DFT results

Compound	Symmetry	Theory	Calculated E_g [eV]
Sn2Ni3Sb	Cmcm, #63	BEEF-vdW	0.00